Computed values

the gas-phase ligand-exchange reaction TiBr4 + Si2H6 → TiHBr3 + SiH3SiH2Br was studied in CCSD(T)//ωB97X-D3(BJ) (remark: not checked against measurements), where its Δ_rH(298 K) equals 95.9 kJ mol⁻¹.

Within scalar-relativistic ωB97M-V, a single gas-phase pair of neutral Al and Cd atoms (lowest potential curve found, separated-atom asymptote set to zero) (remark: not checked against measurements) is found to have a V(r = 1.1 Å) of 67.42 eV, a V(r = 1.2 Å) of 44.10 eV, a V(r = 1.3 Å) of 29.61 eV, a V(r = 1.4 Å) of 20.31 eV, a V(r = 1.5 Å) of 14.02 eV and a V(r = 1.6 Å) of 9.733 eV.

Within r2SCAN-D4//ωB97X-D3(BJ), gaseous Ga(MeCp)Me (name: methyl(methylcyclopentadienyl)gallium) (remark: not checked against measurements) is found to have a first vertical ionization energy of 6.76 eV, an IE_ad of 5.34 eV, an EA_vert of 0.65 eV, an EA (adiabatic, to the rearranged anion) of 1.49 eV and a vertical detachment energy (VDE) of the structurally rearranged anion of 2.17 eV.

Within RPBE-D3//r2SCAN+rVV10, Zr(NEtMe)4 adsorbed on hydroxylated hexagonal La2O3(0001), with 10.0 OH per nm² (adsorbed without dissociation, 0.83/nm²) (remark: not checked against measurements; one of several forms of this termination; the surface is metastable, as it has a lower form; a bond of the surface opens) is found to have an adsorption energy (negative if bound) of -1.76 eV.

O vacancy in amorphous Ga–Zn–O with a cation ratio Ga:Zn of 1:5 (simulation cell of 150 atoms, sample ID 4, Fermi level at the conduction band bottom, energies vs. ½O2) was studied in DD-PBE0 (remark: a learned potential made the glass; not checked against measurements), where its E_f + E_m (lowest formation energy, long-range migration barrier), q = +2 equals 5.60 eV.

Within optB88-vdW//rev-vdW-DF2, the reaction TiI4(g) + 3/2 [AlI3]2(g) + 13/2 H2(g) → Al3Ti(s) + 13 HI(g) (remark: this method missed its lab check, putting depositions too far uphill) is found to have an electronic reaction energy ΔE_r of 13.55 eV, a free energy change of the reaction at 200 °C, 1 bar of each gas of 10.31 eV, a free energy change of the reaction at 300 °C, 1 bar of each gas of 9.73 eV and a free energy change of the reaction at 400 °C, 1 bar of each gas of 9.15 eV.

the Σ3(110)/(114)[1-10] asymmetric tilt GB in bcc Ta was studied in LAK + Landauer transport (remark: the same calculation in r2SCAN missed its lab check; may depend on the cell's size), where its RA product equals 1.39 fΩ m², its mean electron reflectance with the (110) grain as the incident side equals 69.3 %, its mean electron reflectance with the (114) grain as the incident side equals 69.9 % and its specific Landauer conductance (per unit area) equals 0.5013 ×10¹⁵ S/m².

interstitial Zn in borosilicate glass at 4 B : 15 Si (defect charge 0, ensemble average over cells) was studied in r²SCAN (remark: not checked against measurements; the glass is a bond-switching model), where its effective migration barrier over 10 Å, measured from the lowest site equals 1.00 eV.

Within HISS, amorphous indium gallium zinc oxide (In:Ga:Zn = 1:3:6 in atomic ratio) with interstitial hydrogen (average of all samples) (remark: a learned potential made the glass; the activation energy is too high, to judge by measurements) is found to have a long-range migration enthalpy E_m from the ground-state site, q = +1 of 1.39 eV.

Within LAK on r2SCAN geometries, a Zn atom (bonded to 4 O; 2.40 Å from the defect) at interstitial H (charge -1; as H on metal; nearest metals Ga at 1.7 Å, Zn at 2.0 Å, Zn at 2.4 Å, Zn at 2.8 Å and Zn at 3.2 Å) in amorphous In-Ga-Zn oxide (In:Ga:Zn = 2:1:3) (remark: such values missed their lab check; a learned potential made the glass; usually not the lowest form at this charge) is found to have a ⁶⁷Zn quadrupole coupling C_Q (eQV_zz/h) of -14.6 MHz.

Within HSE, the point defect Cu_i in α-aluminium oxide (charge +3, spin 1, about S6 symmetry, nucleus: O with 4 Al at 1.91 to 2.12 Å and 1 Cu at 1.92 Å, 1.92 Å from the atom with the most spin, mean of 6 alike) is found to have an isotropic part of the ¹⁷O hyperfine tensor of -18.6 MHz, a ¹⁷O anisotropic HFCC A_aniso (A∥ = A_iso + 2A_aniso) of -14.9 MHz, a ¹⁷O C_Q of -3.46 MHz, a η_Q of 0.84, a spin density integrated over the atom's Voronoi cell of 0.156 electrons and a N_s↑ − N_s↓ in the atom's PAW sphere of 0.006 electrons.

anatase TiO2 ((101) film at -0.5% biaxial strain, space group C2/m) was studied in DD-PBE0 on r2SCAN+rVV10 geometries (remark: not checked against measurements), where its calculated bandgap equals 3.50 eV.

Within LDA on r2SCAN+rVV10 geometries, a polar o-phase (Pca21) Hf0.5Zr0.5O2 (100) film with 6 layers of metal ions and vacuum on both sides (polar axis c, Hf and Zr in alternate planes, 1×2 cell, bare, doped with 2 Gd for Hf and 1 O vacancy per 51 Å² cell, dopants in the outermost cation layer at the face with the lower vacuum level before doping) (remark: not checked against measurements; the doped film is only metastable) is found to have an energy of solution of bixbyite Gd2O3 with formation of monoclinic HfO2 of -0.155 eV per Gd and a change in the vacuum-level step ΔE_vac due to doping (high-E_vac minus low-E_vac surface, labeled before doping) of 1.25 eV.

Within GGA-PBEsol, vacancy-mediated F diffusion on the O sublattice in monoclinic gallia (path: the lowest for long-range travel along one line, charge +1) (remark: a rival form or path lies close; not checked against measurements) is found to have a minimum eigenvalue of ΔP_ij = P_ij(saddle) − ⟨P_ij(ground state)⟩, averaged over orientations, P being the elastic dipole tensor (positive for expansion) of -3.6 eV, a second-largest eigenvalue of the migration dipole tensor P_sad − ⟨P_gs⟩, ground state averaged over its orientations, positive sign for dilation of 7.5 eV and a largest principal value of the saddle-point elastic dipole tensor relative to the orientationally averaged ground-state dipole tensor (positive for lattice expansion) of 18.5 eV.

A Si atom (bonded to 3 C and Te; one of 2 alike) of gaseous bis(trimethylsilyl)tellurium (Te(SiMe3)2) (isolated molecule) was studied in HSE06 ΔSCF on r2SCAN+rVV10 geometries (remark: its lab check passed, but lacked some of these elements), where its Si 2p3/2 photoelectron peak position on a vacuum-referenced binding-energy scale calibrated with one experimental line equals 105.93 eV and its Si 2p3/2 chemical shift referenced to the silicon atom bonded to 4 H in the free SiH4 molecule equals -1.17 eV.

the vapor-phase elimination of atomic N from HN3 to give N2H (parent molecule: hydrazoic acid) was studied in CCSD(T)//ωB97X-D3(BJ) (remark: not checked against measurements), where its dissociation energy at 0 K equals 4.27 eV.